Computed values

Formula; Space group; System; Theory; Result
MoIr; P-6m2; (11-20) slab, 6.9 Å thin film; SCAN; density of states within about 0.2 eV of the Fermi level 1.026 states/eV per atom
MnFe2Co2; C2/m; (001) slab, 4.5 Å thin film; PBE; "density of states within about 0.2 eV of the Fermi level 1.153 states/eV per atom; spin polarisation near the Fermi level -19.53 %; largest spin moment on one atom 2.772 μB"